DFT results

bilayer of MoSiGeN4 (N-Ge-N-Mo-N-Si-N from the bottom) on WSi2N4 sliding from AbBcBbA BaAcAaB to AbBcBbA CbBaBbC stacking, site order bottom to top, uppercase = anion, coherently strained layers by DFT-LDA (remark: not checked against measurements) → peak interlayer shear stress (out of AbBcBbA BaAcAaB stacking) 1134 MPa
a parallel bilayer of BN sliding from Ab Bc to Ab Ca stacking, under a vertical pressure of 4 GPa, sites lettered from the bottom, anions in capitals by rev-vdW-DF2 (remark: not checked against measurements) → maximum lateral force per unit area during interlayer sliding 565 MPa
bilayer of WSiGeN4 (N-Ge-N-W-N-Si-N from the bottom) on WSiGeN4 (N-Si-N-W-N-Ge-N from the bottom) sliding from AbBcBbA BaAcAaB to AbBcBbA CbBaBbC stacking, registry given bottom first, anions in caps by r2SCAN+rVV10 (remark: not checked against measurements) → peak interlayer shear stress (out of AbBcBbA BaAcAaB stacking) 1152 MPa
an antiparallel bilayer of MoSi2N4 sliding from AbBcBbA BaAcAaB to AbBcBbA CbBaBbC stacking, sites lettered from the bottom, anions in capitals by rev-vdW-DF2 (remark: not checked against measurements) → peak interlayer shear stress (out of AbBcBbA BaAcAaB stacking) 1091 MPa
SnSSe (S-Sn-Se from the bottom) on SnS2 bilayer as its top layer slides from the AbC AbC into the AbC BcA stacking, site order bottom to top, uppercase = anion, coherently strained layers by DFT-LDA (remark: not checked against measurements) → maximum lateral shear stress between the layers, starting from AbC AbC stacking 638 MPa
antiparallel MgCl2/HfS2 heterobilayer (MgCl2 on top) sliding from AbC AcB to AbC BaC stacking, site order bottom to top, uppercase = anion, coherently strained layers by DFT-LDA (remark: not checked against measurements) → maximum lateral shear stress between the layers, starting from AbC AcB stacking 307 MPa
a bilayer of GaSe-type Ga2SSe (S-Ga-Ga-Se from the bottom) on SnS2 sliding from AbC AbbA to AbC BccB stacking, sites lettered from the bottom, anions in capitals, strained to a common lattice by r2SCAN+rVV10 (remark: not checked against measurements; the shear stress is rough) → peak interlayer shear stress (out of AbC BccB stacking) 300 MPa
parallel-stacked bilayer HfS2 sliding from AbC AbC to AbC BcA, registry given bottom first, anions in caps by rev-vdW-DF2 (remark: not checked against measurements) → maximum lateral shear stress between the layers, starting from AbC AbC stacking 482 MPa
bilayer of GaSe-type GaInS2 (S-In-Ga-S from the bottom) on SnSe2 sliding from AbC AbbA to AbC BccB stacking, site order bottom to top, uppercase = anion, coherently strained layers by DFT-LDA (remark: not checked against measurements) → peak interlayer shear stress (out of AbC AbbA stacking) 383 MPa
antiparallel bilayer SnS2 sliding from AbC AcB to AbC BaC stacking, under +2% biaxial strain, stacking listed bottom to top, anions in uppercase by rev-vdW-DF2 (remark: not checked against measurements) → maximum lateral force per unit area during interlayer sliding 430 MPa
bilayer of WSSe (Se-W-S from the bottom) on WSSe (S-W-Se from the bottom) sliding from AbA BcB to AbA CaC stacking, out-of-plane pressure of 4 GPa, stacking labeled bottom to top, anions in uppercase by r2SCAN+rVV10 (remark: not checked against measurements) → maximum lateral force per unit area during interlayer sliding 1001 MPa, monolayer 2D elastic constant C11 145.4 N/m, monolayer 2D elastic constant C12 30.0 N/m